Co/Rh(2 ML)/Ir(111) (single adatom, pseudomorphic film)
functional: PBEsol
remark: the added element's arrangement is assumed
d(ad–Rh), shortest, most stable site: 2.32 angstrom
adatom z coordinate at its ground-state site, with the clean surface's topmost atom at z = 0: 1.63 angstrom
Bader charge in the most favourable adsorption site: 0.31 e
abs(μ_spin) on the adatom (Hirshfeld, lowest site): 2.19 Bohr magnetons
hcp-site energy referenced to the fcc site: -0.140 eV

lone Zr ad-atom on Rh(111)
functional: PBEsol
d(ad–Rh), shortest, most stable site: 2.41 angstrom
adatom z coordinate at its ground-state site, with the clean surface's topmost atom at z = 0: 1.84 angstrom
Bader charge in the most favourable adsorption site: 1.27 e
abs(μ_spin) on the adatom (Hirshfeld, lowest site): 0.00 Bohr magnetons
hcp-site energy referenced to the fcc site: -0.226 eV